First-principles data

| compound | symmetry | system | functional | remark | result |
|---|---|---|---|---|---|
| wolframite-type GaTaO4 | P2/c | interstitial H | r2SCAN with HSE06 band edges | further charges may be stable | PL FWHM (300 K, hole capture, initial charge 0) 0.68 eV |
| Mo1 O3 | P6_3/m | copper interstitial | r2SCAN with HSE06 band edges | further charges may be stable | emission linewidth at room temperature for electron capture by the +2 charge state 0.52 eV |